DFT results

We ran GGA-PBEsol on ordered Ba0.5Ca0.5AgP (space group P-3m1) and found that its K0 is 65 GPa.